Simulation summary

According to GGA-PBEsol, Sb4AlNAs4 (I-4, no. 82) (+1% uniaxial strain along [110], other dimensions held) (remark: without LO-TO splitting) has an ω_max(Γ) of 382 cm-1.
At the r2SCAN meta-GGA level, Al6AgCuNi4 (C2/m, no. 12) shows an E_f of -0.46 eV per atom.
According to r2SCAN meta-GGA, MoRu7 (Fmm2) has an electron-phonon coupling strength λ of 0.500 and a mean free path of electrons at 300 K of 6.889 nm.
At the HSE06 hybrid DFT level, germanium dioxide (Pnma, no. 62) shows a calculated E_g (direct) of 4.617 eV. In the lab, GeO2 (rutile, P42/mnm) shows a band gap of 4.6 eV.
At the GGA-PBEsol level, ReV2 (P-3m1, no. 164) shows a cell volume per atom of 13.4 Å3/atom.
At the r2SCAN meta-GGA level, ZnIrBa2O6 (Fm-3m, no. 225) (remark: not the ground state) shows a calculated E_gap of 0.40 eV.
At the r2SCAN meta-GGA level, ordered Cd0.25Hg0.75Te (I-42m, no. 121) (at 2 GPa) shows a cell volume per atom of 33.9 Å3/atom.
According to MS2, hafnium monoxide (P-62m, no. 189) has a cell volume per atom of 12.2 Å3/atom.
According to PET-OMAD-S (machine-learned potential), WSe3 (Pm-3m) (+2.4% biaxial strain in the (001) plane) has a cell volume per atom of 30.3 Å3/atom.
According to r2SCAN meta-GGA, Mn4HgS2Te3 (R3m, no. 160) (on the lattice of HgZn4S2Te3) has a net spin moment of 1.99 μB/atom.
According to HSE12+SOC, Zn2Pt (I4/mmm, no. 139) (on the lattice of PtAu2) has a D(E) averaged from about 0.2 eV below to about 0.2 eV above E_F of 0.281 states/eV per atom.
According to GGA-PBEsol, NaLi3Cl3Br (Pm-3m) has a VRH shear modulus G of 19.45 GPa, a Young's modulus E in the Hill approximation of 48.16 GPa, an elastic stiffness coefficient c11 of 58.90 GPa, an elastic stiffness coefficient c12 of 16.47 GPa, an elastic stiffness coefficient c44 of 18.36 GPa and a maximum phonon frequency at Γ (simulation cell) of 259.5 cm-1.